DFT results

Ta [Im-3m], free-standing 2.34 nm thick (110) film, 10 atomic layers, 300 K, current along [001]
functional: RPBE on rescaled r²SCAN geometries
remark: not checked against measurements
ballistic electrical conductance per unit transverse length: 49.5 G₀/nm
area-normalized ballistic conductance: 1.62 ×10¹⁵ S/m²
ratio of ballistic conductance per cross-sectional area to that of the bulk: 0.932
(σ/τ)/(σ/τ)_bulk at equal constant τ: 0.839

ruthenium monosilicide [Pm3̄m], unsupported (110) film with a thickness of 0.62 nm, made, 3 atomic layers, 300 K, current along [1-10]
functional: RPBE on rescaled r²SCAN geometries
remark: not checked against measurements
ballistic electrical conductance per unit transverse length: 6.75 G₀/nm
area-normalized ballistic conductance: 0.837 ×10¹⁵ S/m²
ratio of ballistic conductance per cross-sectional area to that of the bulk: 1.90
(σ/τ)/(σ/τ)_bulk at equal constant τ: 1.10

molybdenum disilicide [I4/mmm], unsupported (110) film with a thickness of 1.13 nm, made, 5 atomic layers, with 5.6 O atoms/nm² adsorbed in an ordered layer on the top face, 300 K, current along [1-1-1]
functional: r2SCAN meta-GGA
remark: not checked against measurements
ballistic conductance per unit width for a Fermi level shift of -0.2 eV: 3.22 G₀/nm
ballistic conductance per unit width for a Fermi level shift of -0.1 eV: 2.81 G₀/nm
ballistic conductance per unit width for a Fermi level shift of +0.1 eV: 5.04 G₀/nm
ballistic conductance per unit width for a Fermi level shift of +0.2 eV: 5.53 G₀/nm

titanium disilicide [Fddd], unsupported (010) film with a thickness of 0.62 nm, made, with a the shortest axis and c the longest, 9 atomic layers, both faces Si-terminated and cut 0.72 Å above the next Ti layer, with 4.9 Cl atoms/nm² adsorbed in an ordered layer on the top face, 300 K, current along [100]
functional: PBEsol on rescaled r²SCAN geometries
remark: not checked against measurements
ballistic conductance per unit width for a Fermi level shift of -0.2 eV: 2.68 G₀/nm
ballistic conductance per unit width for a Fermi level shift of -0.1 eV: 2.72 G₀/nm
ballistic conductance per unit width for a Fermi level shift of +0.1 eV: 3.12 G₀/nm
ballistic conductance per unit width for a Fermi level shift of +0.2 eV: 3.79 G₀/nm

NbP [I41md], free-standing 1.17 nm thick (100) film, 7 atomic layers, 300 K, current along [010]
functional: r2SCAN meta-GGA
remark: not checked against measurements; magnetic here, unlike the bulk, perhaps spuriously; functionals differ widely on its moments
ballistic conductance per unit width for a Fermi level shift of -0.2 eV: 5.09 G₀/nm
ballistic conductance per unit width for a Fermi level shift of -0.1 eV: 5.48 G₀/nm
ballistic conductance per unit width for a Fermi level shift of +0.1 eV: 2.90 G₀/nm
ballistic conductance per unit width for a Fermi level shift of +0.2 eV: 3.55 G₀/nm

molybdenum [Im3̄m], unsupported (111) film with a thickness of 0.73 nm, made, 8 atomic layers, 300 K, current along [10-1]
functional: r2SCAN meta-GGA
remark: not checked against measurements
ballistic conductance per unit width for a Fermi level shift of -0.2 eV: 7.12 G₀/nm
ballistic conductance per unit width for a Fermi level shift of -0.1 eV: 6.88 G₀/nm
ballistic conductance per unit width for a Fermi level shift of +0.1 eV: 4.96 G₀/nm
ballistic conductance per unit width for a Fermi level shift of +0.2 eV: 4.61 G₀/nm

Ir-Al compound IrAl [Pm3̄m], unsupported (110) film with a thickness of 0.64 nm, made, 3 atomic layers, with 7.9 N atoms/nm² adsorbed in an ordered layer on the top face, 300 K, current along [001]
functional: PBEsol + non-self-consistent spin-orbit coupling on rescaled r²SCAN geometries
remark: not checked against measurements
ballistic electrical conductance per unit transverse length: 7.14 G₀/nm
area-normalized ballistic conductance: 0.872 ×10¹⁵ S/m²
ratio of ballistic conductance per cross-sectional area to that of the bulk: 2.68
(σ/τ)/(σ/τ)_bulk at equal constant τ: 1.85
fraction of the adsorbate-free film's ballistic conductance along the same lattice direction: 0.835

ruthenium [P6₃/mmc], unsupported (0001) film with a thickness of 0.64 nm, made, 3 atomic layers, with 7.9 O atoms/nm² adsorbed in an ordered layer on the top face, 300 K, current along [1-100]
functional: r2SCAN meta-GGA
remark: not checked against measurements
ballistic electrical conductance per unit transverse length: 10.9 G₀/nm
area-normalized ballistic conductance: 1.31 ×10¹⁵ S/m²
ratio of ballistic conductance per cross-sectional area to that of the bulk: 0.935
(σ/τ)/(σ/τ)_bulk at equal constant τ: 0.600
fraction of the adsorbate-free film's ballistic conductance along the same lattice direction: 0.825

rhodium aluminide [Pm3̄m], unsupported (110) film with a thickness of 0.63 nm, made, 3 atomic layers, with 8 Cl atoms/nm² adsorbed in an ordered layer on the top face, 300 K, current along [1-10]
functional: PBEsol on rescaled r²SCAN geometries
remark: not checked against measurements; the adsorbed atoms are so close that they probably repel and overlap
ballistic conductance per unit width for a Fermi level shift of -0.2 eV: 2.34 G₀/nm
ballistic conductance per unit width for a Fermi level shift of -0.1 eV: 2.96 G₀/nm
ballistic conductance per unit width for a Fermi level shift of +0.1 eV: 3.01 G₀/nm
ballistic conductance per unit width for a Fermi level shift of +0.2 eV: 2.69 G₀/nm

rhodium [Fm3̄m], unsupported (111) film with a thickness of 3.08 nm, made, 14 atomic layers, 300 K, current along [1-21]
functional: PBEsol on rescaled r²SCAN geometries
remark: not checked against measurements; functionals differ widely on its moments
ballistic conductance per unit width for a Fermi level shift of -0.2 eV: 74.9 G₀/nm
ballistic conductance per unit width for a Fermi level shift of -0.1 eV: 72.6 G₀/nm
ballistic conductance per unit width for a Fermi level shift of +0.1 eV: 72.4 G₀/nm
ballistic conductance per unit width for a Fermi level shift of +0.2 eV: 73.4 G₀/nm

CoAl [Pm-3m], free-standing 3.99 nm thick (110) film, 20 atomic layers, 300 K, current along [1-10]
functional: r²SCAN on rescaled PBEsol geometries
remark: not checked against measurements
ballistic electrical conductance per unit transverse length: 17.1 G₀/nm
area-normalized ballistic conductance: 0.333 ×10¹⁵ S/m²
ratio of ballistic conductance per cross-sectional area to that of the bulk: 0.878
(σ/τ)/(σ/τ)_bulk at equal constant τ: 0.715

Pt [Fm-3m], free-standing 1.18 nm thick (100) film, 6 atomic layers, 300 K, current along [001]
functional: r²SCAN on rescaled PBEsol geometries
remark: not checked against measurements
ballistic conductance per unit width for a Fermi level shift of -0.2 eV: 27.6 G₀/nm
ballistic conductance per unit width for a Fermi level shift of -0.1 eV: 25.6 G₀/nm
ballistic conductance per unit width for a Fermi level shift of +0.1 eV: 19.5 G₀/nm
ballistic conductance per unit width for a Fermi level shift of +0.2 eV: 18.5 G₀/nm

tungsten carbide [P6̄m2], unsupported (112̄0) film with a thickness of 1.75 nm, made, 12 atomic layers, 300 K, current along [1-100]
functional: RPBE on rescaled r²SCAN geometries
remark: not checked against measurements; functionals differ widely on its moments; another spin state competes
ballistic electrical conductance per unit transverse length: 6.22 G₀/nm
area-normalized ballistic conductance: 0.274 ×10¹⁵ S/m²
ratio of ballistic conductance per cross-sectional area to that of the bulk: 0.995
(σ/τ)/(σ/τ)_bulk at equal constant τ: 0.724

cobalt disilicide [Fm3̄m], unsupported (111) film with a thickness of 1.74 nm, made, 17 atomic layers, both faces Si-terminated and cut 1.53 Å above the next Si layer, 300 K, current along [1-21]
functional: r2SCAN meta-GGA
remark: not checked against measurements
ballistic electrical conductance per unit transverse length: 16.0 G₀/nm
area-normalized ballistic conductance: 0.715 ×10¹⁵ S/m²
ratio of ballistic conductance per cross-sectional area to that of the bulk: 0.881
(σ/τ)/(σ/τ)_bulk at equal constant τ: 0.760

platinum silicide [Pnma], unsupported (010) film with a thickness of 1.08 nm, made, 6 atomic layers, 300 K, current along [001]
functional: RPBE on rescaled r²SCAN geometries
remark: not checked against measurements
ballistic conductance per unit width for a Fermi level shift of -0.2 eV: 3.42 G₀/nm
ballistic conductance per unit width for a Fermi level shift of -0.1 eV: 4.45 G₀/nm
ballistic conductance per unit width for a Fermi level shift of +0.1 eV: 4.87 G₀/nm
ballistic conductance per unit width for a Fermi level shift of +0.2 eV: 4.92 G₀/nm

titanium trialuminide [I4/mmm], unsupported (001) film with a thickness of 1.93 nm, made, D022 structure, 9 atomic layers, both faces Al-terminated, 300 K, current along [110]
functional: RPBE on rescaled r²SCAN geometries
remark: not checked against measurements
ballistic electrical conductance per unit transverse length: 8.49 G₀/nm
area-normalized ballistic conductance: 0.337 ×10¹⁵ S/m²
ratio of ballistic conductance per cross-sectional area to that of the bulk: 0.705
(σ/τ)/(σ/τ)_bulk at equal constant τ: 0.521

Co [P63/mmc], free-standing 0.2 nm thick (0001) film, 1 atomic layer, 300 K, current along [1-100]
functional: RPBE on rescaled PBEsol geometries
remark: not checked against measurements
ballistic electrical conductance per unit transverse length: 7.69 G₀/nm
area-normalized ballistic conductance: 2.94 ×10¹⁵ S/m²
ratio of ballistic conductance per cross-sectional area to that of the bulk: 2.84
(σ/τ)/(σ/τ)_bulk at equal constant τ: 2.98
percentage of ballistic conductance carried by majority-spin electrons: 21 %

molybdenum phosphide [P6̄m2], unsupported (0001) film with a thickness of 0.8 nm, made, 5 atomic layers, both faces Mo-terminated, with 5.5 Cl atoms/nm² adsorbed in an ordered layer on the top face, 300 K, current along [1-100]
functional: r2SCAN meta-GGA
remark: not checked against measurements; the adsorbed atoms are so close that they probably repel and overlap
ballistic electrical conductance per unit transverse length: 7.00 G₀/nm
area-normalized ballistic conductance: 0.682 ×10¹⁵ S/m²
ratio of ballistic conductance per cross-sectional area to that of the bulk: 1.15
(σ/τ)/(σ/τ)_bulk at equal constant τ: 0.456

Pt-Al compound PtAl [P2₁3], unsupported (110) film with a thickness of 0.69 nm, made, 12 atomic layers, both faces Al-terminated and cut 0.65 Å above the next Al/Pt layer, 300 K, current along [1-10]
functional: r2SCAN meta-GGA
remark: not checked against measurements
ballistic electrical conductance per unit transverse length: 4.90 G₀/nm
area-normalized ballistic conductance: 0.551 ×10¹⁵ S/m²
ratio of ballistic conductance per cross-sectional area to that of the bulk: 2.81
(σ/τ)/(σ/τ)_bulk at equal constant τ: 1.99

copper [Fm3̄m], unsupported (100) film with a thickness of 0.89 nm, made, 5 atomic layers, 300 K, current along [011]
functional: RPBE on rescaled r²SCAN geometries
remark: not checked against measurements
ballistic electrical conductance per unit transverse length: 12.6 G₀/nm
area-normalized ballistic conductance: 1.07 ×10¹⁵ S/m²
ratio of ballistic conductance per cross-sectional area to that of the bulk: 0.954
(σ/τ)/(σ/τ)_bulk at equal constant τ: 0.884

aluminum [Fm3̄m], unsupported (111) film with a thickness of 1.15 nm, made, 5 atomic layers, with 7.3 O atoms/nm² adsorbed in an ordered layer on the top face, 300 K, current along [1-21]
functional: r2SCAN meta-GGA
remark: not checked against measurements
ballistic electrical conductance per unit transverse length: 12.7 G₀/nm
area-normalized ballistic conductance: 0.853 ×10¹⁵ S/m²
ratio of ballistic conductance per cross-sectional area to that of the bulk: 0.599
(σ/τ)/(σ/τ)_bulk at equal constant τ: 0.350
fraction of the adsorbate-free film's ballistic conductance along the same lattice direction: 0.596

RuAl [Pm-3m], free-standing 0.21 nm thick (110) film, 1 atomic layer, 300 K, current along [1-10]
functional: PBEsol on rescaled r²SCAN geometries
remark: not checked against measurements
ballistic conductance per unit width for a Fermi level shift of -0.2 eV: 5.34 G₀/nm
ballistic conductance per unit width for a Fermi level shift of -0.1 eV: 5.16 G₀/nm
ballistic conductance per unit width for a Fermi level shift of +0.1 eV: 4.70 G₀/nm
ballistic conductance per unit width for a Fermi level shift of +0.2 eV: 4.39 G₀/nm

titanium nitride [Fm3̄m], unsupported (100) film with a thickness of 0.64 nm, made, 3 atomic layers, with 5.6 O atoms/nm² adsorbed in an ordered layer on the top face, 300 K, current along [011]
functional: r2SCAN meta-GGA
remark: not checked against measurements; partly reconstructed from the ideal cut
ballistic electrical conductance per unit transverse length: 6.39 G₀/nm
area-normalized ballistic conductance: 0.780 ×10¹⁵ S/m²
ratio of ballistic conductance per cross-sectional area to that of the bulk: 0.620
(σ/τ)/(σ/τ)_bulk at equal constant τ: 0.502
fraction of the adsorbate-free film's ballistic conductance along the same lattice direction: 0.662

nickel monoaluminide [Pm3̄m], unsupported (110) film with a thickness of 3.04 nm, made, 15 atomic layers, with 8.6 N atoms/nm² adsorbed in an ordered layer on the top face, 300 K, current along [1-10]
functional: r2SCAN meta-GGA
remark: not checked against measurements; the adsorbed layer is unstable against desorbing as molecules
ballistic electrical conductance per unit transverse length: 23.6 G₀/nm
area-normalized ballistic conductance: 0.602 ×10¹⁵ S/m²
ratio of ballistic conductance per cross-sectional area to that of the bulk: 0.585
(σ/τ)/(σ/τ)_bulk at equal constant τ: 0.414
fraction of the adsorbate-free film's ballistic conductance along the same lattice direction: 0.673